Computed values

With DFT-PBEsol, we obtain for a neutral C vacancy (site 3 of 3) in Ti8C5 (R-3m) (26-atom cell, C-rich) an energy of formation of 2.05 eV.
With DFT-PBEsol, we obtain for TiCu2Al (P4mm) (remark: doubtful: it includes the strain energy of another functional's geometry) a heat of formation of -0.19 eV atom⁻¹.